DFT results

Ru(0001) surface covered by disordered RuO2 with 3.8 OH/nm² (Ru native-oxide model), dicarbonyl(cyclopentadienyl)(ethyl)ruthenium adsorbed, 1.57 nm² cell by RPBE//r2SCAN+rVV10 (remark: not checked against measurements; its electronic state is in doubt; one patch of a glass that a learned potential made) -> molecular adsorption energy (negative if bound) 0.49 eV
amorphous Al2O3 with 7.2×10¹⁴ OH/cm², full inhibitor layer of trimethoxy(phenyl)silane (bound by SiPh(OMe)3 + H* → SiC8H11O2* + CH4O), 1.11 nm² cell, 1.8 molecules per nm² by optB88-vdW//r2SCAN+rVV10 (remark: r2SCAN+rVV10 missed its lab check on layers' densities and losses; one patch of a glass that a learned potential made; sensitive to the site; the full layer is bonded otherwise than a lone molecule; the slab has a lower form) -> layer-averaged reaction energy per molecule -1.25 eV
bare TiN(100), reaction ZnEt2 → ZnEt* + Et* (ZnEt2 = diethylzinc) at a full inhibitor layer of aniline (bound by aniline → C6H6N* + ½ H2; 4.5 per nm²), less one molecule per cell,, 1.78 nm² cell by r2SCAN+rVV10 (remark: not checked against measurements) -> ΔE_TS (vs. separated reactants) -0.34 eV, E_TS(inhibited) − E_TS(uninhibited), each at its best site -0.41 eV, energy change of reaction from isolated reactants to adsorbed products -0.85 eV
amorphous HfO2 with 6.7×10¹⁴ OH/cm², (cyclopentadienyl)tris(dimethylamido)hafnium adsorbed on a full inhibitor layer of 1-hexyne (bound by BuCCH + OH* → C6H9* + H2O; 5.0 per nm²), 1.19 nm² cell by ωB97M-V//r2SCAN+rVV10 (remark: not checked against measurements; one patch of a glass that a learned potential made) -> molecular adsorption energy (negative if bound) -0.96 eV
Si(110) slab with one H adsorbed on each Si atom of the top layer, reaction Si-H* + HfCl4 → Si-HfCl3* + HCl, 1.25 nm² cell by ωB97M-V//r2SCAN+rVV10 (remark: not checked against measurements) -> energy change of reaction from isolated reactants to adsorbed products 1.37 eV, reaction energy including product desorption, relative to the separated reactants 1.58 eV, energy of desorption of the volatile product 0.20 eV
W (110), bare, reaction HfCp(OMe)3 → Hf(C5H5)(OMe)2* + OMe* (HfCp(OMe)3 = (cyclopentadienyl)trimethoxohafnium) at a full inhibitor layer of butanethiol (bound by BuSH → C4H9S* + ½ H2; 6.1 per nm²), 1.48 nm² cell by r2SCAN+rVV10 (remark: not checked against measurements; from a constrained structure, not a true saddle; the inhibitors move aside, over an unknown barrier) -> ΔE_TS (vs. separated reactants) 7.32 eV, reaction barrier from the adsorbed state 7.77 eV, E_TS(inhibited) − E_TS(uninhibited), each at its best site 10.63 eV
Cu (111), bare, (ethylcyclopentadienyl)(pyrrolyl)ruthenium adsorbed on a full inhibitor layer of aniline (bound by aniline → C6H6N* + ½ H2; 5.4 per nm²), less one molecule per cell,, 1.48 nm² cell by rev-vdW-DF2//r2SCAN+rVV10 (remark: not checked against measurements) -> molecular adsorption energy (negative if bound) -0.53 eV
methylated amorphous SiO2 (a model of SiOCH), with 2.8 Si-CH3 and 1.4 OH per nm², carrying the product of O-H* + Ru(dmpd)2 → O-Ru(dmpd)* + Hdmpd, reaction Ru(dmpd)* + H2 → RuH* + Hdmpd, 1.45 nm² cell by r2SCAN+rVV10 (remark: not checked against measurements; a spin crossing wasn't calculated; one patch of a glass that a learned potential made; the precursor's own reaction is doubtful; the slab may have a lower form) -> reaction barrier from the adsorbed state 0.27 eV, ΔE_TS (vs. separated reactants) -0.27 eV
bare c-TaN(100) (distorted), reaction [C4H9O3P]H* + MoCl5 → [C4H9O3P]MoCl4* + HCl at a full inhibitor layer of butylphosphonic acid (bound by BuPO3H2 → PC4H10O3* + ½ H2; 5.2 per nm²), 1.54 nm² cell, gas at 10 Pa by transition-state theory on rev-vdW-DF2//r2SCAN+rVV10 (remark: not checked against measurements; each molecule is taken to wait as the bound ion; its electronic state is in doubt; the adsorbed precursor is ionized, so this holds only at about one per cell; the ideal slab's distortion is peculiar to this cell; with estimated vibrations) -> Arrhenius activation energy of the reaction from the adsorbed state at 400 °C 2.98 eV, log10 of the first-order rate constant for reaction of the adsorbed species, in s⁻¹, at 400 °C -11.9
bare WC(0001), W termination, MoO2Cl2 adsorbed on a full inhibitor layer of aniline (bound by aniline → C6H6N* + ½ H2; 3.4 per nm²), 0.88 nm² cell by rev-vdW-DF2//r2SCAN+rVV10 (remark: not checked against measurements; the layer has a lower form) -> molecular adsorption energy (negative if bound) -1.10 eV
Mo (110), bare, reaction [C8H17S]* + MoO2Cl2 → Cl* + [C8H17S]MoO2Cl at a full inhibitor layer of 1-octanethiol (bound by OctSH → C8H17S* + ½ H2; 5.9 per nm²), less one molecule per cell,, 1.54 nm² cell, gas at 10 Pa by transition-state theory on optB88-vdW//r2SCAN+rVV10 (remark: not checked against measurements; from a constrained structure, not a true saddle; the reference layer relaxed to a lower form; the top may be a constrained point on the way into the layer; with estimated vibrations) -> log10 of the net rate per site in s⁻¹ at 250 °C, ignoring competing reactions -14.9, log10 of the net rate per site in s⁻¹ at 400 °C, ignoring competing reactions -10.2, log10 of the net rate per site in s⁻¹ at 550 °C, ignoring competing reactions -7.3
bare Co(0001), HfCl4 adsorbed on a full inhibitor layer of butylphosphonic acid (bound by BuPO3H2 → PC4H10O3* + ½ H2; 5.4 per nm²), 1.47 nm² cell by transition-state theory on optB88-vdW//r2SCAN+rVV10 (remark: not checked against measurements; with estimated vibrations) -> log10 of the molecular desorption rate constant in s⁻¹ at 150 °C 12.4
OH-terminated hexagonal La2O3(0001) at a coverage of 10.0 OH nm⁻², reaction O-H* + Hf(NMe2)4 → O-Hf(NMe2)3* + HNMe2 (Hf(NMe2)4 = tetrakis(dimethylamido)hafnium) at a full inhibitor layer of aniline (bound by aniline + OH* → C6H6N* + H2O; 3.3 per nm²), 1.20 nm² cell, gas at 10 Pa by transition-state theory on optB88-vdW//r2SCAN+rVV10 (remark: not checked against measurements; a higher saddle may lie on the way; an unconfirmed saddle; the slab has a lower form; the surface has many forms, and lower ones may exist; with estimated vibrations) -> log10 of the first-order rate constant for reaction of the adsorbed species, in s⁻¹, at 250 °C -12.2
Pt (111), bare, reaction [C4H7O]* + Hf(NMe2)4 → NMe2* + [C4H7O]Hf(NMe2)3* (Hf(NMe2)4 = tetrakis(dimethylamido)hafnium) at a full inhibitor layer of butanal (bound by butanal → C4H7O* + ½ H2; 5.4 per nm²), 1.67 nm² cell, gas at 10 Pa by transition-state theory on rev-vdW-DF2//r2SCAN+rVV10 (remark: not checked against measurements; a structure isn't fully relaxed; from a constrained structure, not a true saddle; the final products' energy is unknown; the reference layer relaxed to a lower form; with estimated vibrations) -> log10 of the net rate per site in s⁻¹ at 150 °C, ignoring competing reactions -41.1, log10 of the net rate per site in s⁻¹ at 250 °C, ignoring competing reactions -34.4, log10 of the net rate per site in s⁻¹ at 350 °C, ignoring competing reactions -29.9
β-Si3N4(0001) with 6.0 OH and 6.0 NH per nm², reaction N-H* + Ru(C6H6)(chd) → N-Ru(chd)(C6H6·H)* (Ru(C6H6)(chd) = (benzene)(1,3-cyclohexadiene)ruthenium), 1.50 nm² cell by optB88-vdW//r2SCAN+rVV10 (remark: not checked against measurements; other bonds change too; the path runs on past a lower product; the slab has a lower form) -> energy change of reaction from isolated reactants to adsorbed products 2.09 eV
amorphous MoO3 slab with a surface OH density of 4.1 per nm², modeling the native oxide on molybdenum, reaction O-H* + Mo(C6H6)2 → O-Mo(C6H6)(C6H6·H)*, 1.46 nm² cell by r2SCAN+rVV10 (remark: this method missed its lab check on barriers; a higher saddle may lie on the way; a lower path may exist; a structure isn't fully relaxed; an unconfirmed saddle; one patch of a glass that a learned potential made) -> reaction barrier from the adsorbed state 1.58 eV, ΔE_TS (vs. separated reactants) -0.88 eV
Ru(0001) surface covered by a quarter monolayer of oxygen on hcp sites in a (2×2) pattern, reaction Hf(MeCp)2Me(OMe) → Hf(MeCp)2(OMe)* + Me* (Hf(MeCp)2Me(OMe) = methoxo(methyl)bis(methylcyclopentadienyl)hafnium), 1.01 nm² cell by r2SCAN+rVV10 (remark: crowded by its periodic images) -> q_Bader of the reacting Ru atom at the transition state 0.21 e, q_Bader of the reacting Hf atom at the transition state 2.31 e, q_Bader of the reacting C atom at the transition state -0.47 e
amorphous TiO2 with 4.1 OH per nm², reaction O-H* + Ru(dmpd)2 → O-Ru(dmpd)* + Hdmpd (Ru(dmpd)2 = bis(2,4-dimethylpentadienyl)ruthenium), 1.46 nm² cell by r2SCAN+rVV10 (remark: not checked against measurements; one patch of a glass that a learned potential made) -> reaction energy including product desorption, relative to the separated reactants, with the surface annealed 0.27 eV
adsorbate-free (111) surface of CoSi2 whose outermost trilayer is Si-Co-Si, MoCl5 adsorbed on a full inhibitor layer of aniline (bound by aniline → C6H6N* + H*; 3.6 per nm²), less one molecule per cell,, 1.10 nm² cell by r2SCAN+rVV10 (remark: not checked against measurements; includes a rearrangement of the surface) -> molecular adsorption energy (negative if bound) -2.53 eV
wurtzite CoO(0001) with 5.7 bridging OH per nm² (a model of cobalt's native oxide), Mo(C6H6)2 adsorbed, 1.40 nm² cell by r2SCAN+rVV10 -> adsorption-induced change in cell dipole moment, positive with the positive end outward 0.51 e Å, ΔE_ZPE of adsorption 0.02 eV, entropy of adsorption in the harmonic approximation at 250 °C and 1 bar -165 J/(mol K)